First-principles data

Zr4C3N (#166), +1.6% biaxial strain in the (10-10) plane; DFT-PBE; density of states within about 0.2 eV of the Fermi level: 0.173 states/eV per atom; energy relative to the unstrained cell: 9.838 meV/atom; mean in-plane stress, positive in tension: 7.589 GPa
TaWRu6 (P4/mmm); DFT-PBEsol; density of states within about 0.2 eV of the Fermi level: 1.014 states/eV per atom
ScV2N2Br (P-6m2); DFT-PBEsol; density of states within about 0.2 eV of the Fermi level: 0.693 states/eV per atom
MoTaS4 (#187); rev-vdW-DF2; density of states within about 0.2 eV of the Fermi level: 0.391 states/eV per atom; shear modulus (Hill average): 35.31 GPa; Young's modulus (Hill average): 89.09 GPa; elastic constant C11: 215.5 GPa; elastic constant C12: 65.99 GPa; elastic constant C13: 11.40 GPa
Ge2AsScO5 (#156); SCAN; density of states within about 0.2 eV of the Fermi level: 0.276 states/eV per atom
Cr2OSe (R-3m); DFT-PBE; density of states within about 0.2 eV of the Fermi level: 0.643 states/eV per atom; mean Fermi velocity: 3.007 10⁵ m/s; spin polarisation near the Fermi level: 57.14 %; largest spin moment on one atom: 3.357 μB
InAg2N2I (#119), +1.5% biaxial strain in the (001) plane, other dimensions held; vdW-DF-C09; density of states within about 0.2 eV of the Fermi level: 0.360 states/eV per atom; energy relative to the unstrained cell: 6.826 meV/atom; mean in-plane stress, positive in tension: 3.882 GPa
ReMoS3Se (#156); DFT (LDA); density of states within about 0.2 eV of the Fermi level: 0.605 states/eV per atom; largest spin moment on one atom: 0.000 μB